- tetragonal RhMgH (No. 123): r2SCAN+rVV10, from the Fermi surface average plasma frequency 5.94 eV